Simulation summary

Formula & Space group & Theory & Result \\
\hline
Ag3Y2Sr & P4/mmm, no. 123 & DFT (r2SCAN) & unscreened free-carrier plasma energy ħω_p 4.61 eV; minimum unscreened plasma energy over polarizations 3.58 eV; lowest volume plasmon energy Ep 11.07 eV; negative of the ratio of the real to the imaginary part of the permittivity at 633 nm 0.64; αs (opaque sample) 39 %; visible transmittance T_vis at a film thickness of 10 nm 54 % \\
Al8Ga3 & C2/m, no. 12 & DFT (r2SCAN) & unscreened free-carrier plasma energy ħω_p 11.14 eV; minimum unscreened plasma energy over polarizations 10.86 eV; lowest volume plasmon energy Ep 15.17 eV; negative of the ratio of the real to the imaginary part of the permittivity at 633 nm 2.1; αs (opaque sample) 9 %; visible transmittance T_vis at a film thickness of 10 nm 7 % \\
CuZnF6 & R-3 & DFT (r2SCAN) & unscreened free-carrier plasma energy ħω_p 1.96 eV; minimum unscreened plasma energy over polarizations 1.86 eV; lowest volume plasmon energy Ep 1.17 eV; width of the transparency window above the plasmon 0.00 eV; αs (opaque sample) 70 %; visible transmittance T_vis at a film thickness of 10 nm 53 % \\
In3PtIr2Mg3 & P-62m, no. 189 & DFT (r2SCAN) & unscreened free-carrier plasma energy ħω_p 4.59 eV; minimum unscreened plasma energy over polarizations 3.90 eV; lowest volume plasmon energy Ep 12.90 eV; negative of the ratio of the real to the imaginary part of the permittivity at 633 nm 0.32; αs (opaque sample) 39 %; visible transmittance T_vis at a film thickness of 10 nm 36 % \\